Calculated properties

1. isolated neutral As–Ru diatomic system, most stable electronic state found, E = 0 for the dissociated atoms: scalar-relativistic PBE0 (remark: not checked against measurements) interaction energy (0.7 Å apart) 667.0 eV, interaction energy (0.8 Å apart) 408.4 eV, interaction energy (0.9 Å apart) 257.0 eV, interaction energy (1 Å apart) 162.9 eV, interaction energy (1.1 Å apart) 102.2 eV, interaction energy (1.2 Å apart) 62.86 eV
2. adsorbed CH$_{2}$C(O)CHC(CH$_{2}$)O on Mo(321): r²SCAN+rVV10//rev-vdW-DF2 (remark: the same calculation in rev-vdW-DF2 missed its lab check) formation energy (against CH4(g), H2O(g) and H2(g)) 2.80 eV